DFT results

CuHfInPd (space group F-43m) / DFT (r2SCAN) / dimensionless electron–phonon coupling λ_el-ph 0.344 / electron mean free path at 300 K 6.967 nm
CdZn3Se2Te2 (space group R3m), +2.25% uniaxial strain along [11-20] / DFT (r2SCAN) / strain energy 2.474 meV per atom / axial stress under uniaxial loading (tensile positive) 1.280 GPa
InPtV6 (space group Pm-3) / MS-PBEl (remark: doubtful: the average over energy may be far from the value at the Fermi level itself, and can even change the other way) / density of states N(E) averaged over approximately E_F ± 0.2 eV 1.209 states/eV per atom
BiK2O6Ru (space group Fm-3m) / BLYP / calculated band gap 0.00 eV
CuTi2W (space group Fm-3m) / DFT (r2SCAN) / intrinsic resistivity at 300 K 17.0 uOhm cm
Al3Ta2W (space group R-3m), on the lattice of Hf2WAl3 / optB86b-vdW / density of states N(E) averaged over approximately E_F ± 0.2 eV 0.687 states/eV per atom
Ru3SiZr2 (space group R-3m) / DFT (PBEsol) / ab-plane ρ × λ 13.52 10⁻¹⁶ Ω m² / out-of-plane (c-axis) ρλ product 8.257 10⁻¹⁶ Ω m² / Voigt-Reuss-Hill Poisson ratio ν_VRH 0.363 / polycrystalline longitudinal sound velocity 5.788 km/s / v_t (polycrystal) 2.681 km/s / Debye characteristic temperature from elastic data 359.3 K
Al2SrTe4 (space group P4/nbm) / DFT (PBEsol) / direction-averaged optical dielectric constant 7.899 / orientationally averaged refractive index in the long-wavelength limit 2.811
Al2LiSc3 (space group P4/mmm) / SevenNet-l3i5 (machine-learned potential) / formation enthalpy -0.27 eV/atom
Cu2Se4ZnZr (space group I-42m) / DFT (LDA) / volume 22.0 Å3/atom
Ag4ClI3 (space group Pm-3m) / DFT (r2SCAN) / crystallographic density D_x 6.503 g/cm³ / ⟨d_NN⟩ 3.002 Å / cell length a 6.004 Å / average nearest-neighbor distance around Cl (CN = 6) 3.002 Å / average nearest-neighbor distance around I (CN = 6) 3.002 Å
CdMgPbSe4Zn (space group I-4), +1% uniaxial strain along [110] / PET-OMAD-S (machine-learned potential) / volume 28.3 Å3/atom
Mg3Se4Zn (space group P-43m) / hybrid DFT (HSE06) / calculated minimum direct band gap 3.225 eV
B4NbTi (space group P6/mmm) / DFT (r2SCAN) / volume 8.9 Å3/atom
STeZn2 (space group R3m), +1.8% shear strain between [0001] and [1-100] / DFT (PBEsol) / strain energy 0.562 meV per atom / shear stress component 0.429 GPa
IrPt10Rh (space group I4/mmm) / HSEsol / volume 14.6 Å3/atom